DFT results

We ran r2SCAN+rVV10 on the reaction Ge-S + H2O → Ge-OH + H-S of one molecule with one Ge-S bond in non-crystalline GeS2 (transition state for one 2.15 Å Ge–S bond chosen for a low TS energy, attacked Ge bonded to 3 S, leaving S bonded to 2 Ge with a bond angle of 105°) (remark: a learned potential made the glass; the attacked bond doesn't fully break) and found that its QTAIM charge of the attacked Ge center is 1.60 e, its net Bader charge on the departing S is -0.60 e, its atoms-in-molecules (AIM) net charge of the molecule's oxygen is -1.22 e and its Bader charge on the transferred H atom is 0.40 e.